DFT results

Task: estimate the HSE06 result for Ti6InSn (P-6m2, hexagonal) (on the lattice of Ti6InGe).
Answer: average DOS within approximately ±0.2 eV of the Fermi level 0.491 states/eV per atom

Q: What does PBEsol+DMFT give for Hf2TaNbN4 (P3m1, trigonal)?
A: The largest paramagnetic-state d-shell local moment at long times is 0.072 μB, the largest instantaneous d-electron local moment is 1.576 μB and the mass enhancement factor is 1.016.

Task: estimate the PET-OMat-S (machine-learned potential) result for NaGeN (P63mc, hexagonal).
Answer: ΔHf -0.2 eV atom⁻¹

Task: estimate the r2SCAN result for B27 TiSi (-1% biaxial strain in the (001) plane).
Answer: λe-ph 0.117 and electronic mean free path at T = 300 K 16.33 nm

Task: estimate the PBEsol result for GeSnS4 (I-4, tetragonal).
Answer: atomic volume 25 A^3/atom

Task: estimate the r2SCAN result for LiAuP2 (C2/m, monoclinic).
Answer: ΔHf -0.4 eV atom⁻¹

Q: What does MACE-MPA-0 (machine-learned potential) give for Y3AgZn2 (P4/mmm)?
A: The second-order elastic constant C44 is 40.85 GPa, the Poisson's ratio νH in the Hill approximation is 0.271, the longitudinal acoustic velocity (polycrystalline average) is 4.138 km s⁻¹, the shear sound speed (polycrystalline) is 2.318 km s⁻¹ and the ΘD (elastic) is 268.6 K.

Q: What does r2SCAN+SOC give for MoTi2Al (Fm-3m, cubic) (on the lattice of MoMn2Al)?
A: The average DOS within approximately ±0.2 eV of the Fermi level is 0.644 states/eV per atom.

Task: estimate the MACE-MPA-0+D3(BJ) (machine-learned potential) result for ZrCl3Br (Pmn21) (on the lattice of SnCl3Br) (remark: without LO-TO splitting).
Answer: highest phonon wavenumber at q = 0 (without LO–TO splitting) 407 cm^-1

Task: estimate the r2SCAN result for Au2PdIn (I-4m2, tetragonal).
Answer: theoretical density 14.62 g/cm^3, average nearest-neighbor distance 2.903 Å, lattice parameter a 4.146 Å and mean distance d_avg of the 12 nearest atoms from the Pd site 2.913 Å

Q: What does MACE-MPA-0 (machine-learned potential) give for MgLu2Zn (P4/mmm, tetragonal) (remark: without LO-TO splitting)?
A: The highest phonon wavenumber at q = 0 (without LO–TO splitting) is 192 cm^-1.

Q: What does r2SCAN+SOC give for MgTiPtCu (F-43m)?
A: The ΔHf is -0.6 eV atom⁻¹.